DFT results

With DFT-PBEsol, we obtain for a (010) slab of CoNiGeSi [Pmc21, #26] (5.8 Å slab) a ⟨dNN⟩ of 2.247 Å, a film thickness (nucleus to nucleus) of 4.495 Å and a shortest nearest-neighbor distance of 2.214 Å.
With DFT-PBEsol, we obtain for the (11-20) surface of L11 CoPt [R-3m] (9.3 Å film) a ⟨dNN⟩ of 2.516 Å, a film thickness (nucleus to nucleus) of 7.899 Å and a shortest nearest-neighbor distance of 2.395 Å.
Calculations on a (001) slab of NiSeS [P21/c, #14] (11.4 Å slab) with DFT-PBEsol yield a ⟨dNN⟩ of 2.271 Å, a film thickness (nucleus to nucleus) of 10.30 Å and a shortest nearest-neighbor distance of 2.125 Å.
Calculations on a (11-20) slab of wurtzite GaP [P63mc, #186] (3.9 Å slab) with DFT-PBE yield a ⟨dNN⟩ of 2.305 Å, a film thickness (nucleus to nucleus) of 2.288 Å and a shortest nearest-neighbor distance of 2.305 Å.
Calculations on the (10-10) surface of Re3Co [P63/mmc] (9.2 Å film) with DFT (LDA) yield a ⟨dNN⟩ of 2.572 Å, a film thickness (nucleus to nucleus) of 7.441 Å and a shortest nearest-neighbor distance of 2.519 Å.
Calculations on the (010) surface of MnFe3 [Cmmm] (3.9 Å film) with DFT-PBEsol (remark: doubtful) yield a ⟨dNN⟩ of 2.338 Å, a film thickness (nucleus to nucleus) of 1.992 Å and a shortest nearest-neighbor distance of 2.152 Å.
With DFT-r2SCAN, we obtain for a (110) slab of zinc-blende BN (7.7 Å slab) a ⟨dNN⟩ of 1.511 Å, a film thickness (nucleus to nucleus) of 6.383 Å and a shortest nearest-neighbor distance of 1.454 Å.
Calculations on a (100) slab of MgTaNbO6 [P-421m, #113] (9.5 Å slab) with DFT-PBEsol yield a ⟨dNN⟩ of 1.911 Å, a film thickness (nucleus to nucleus) of 9.217 Å and a shortest nearest-neighbor distance of 1.790 Å.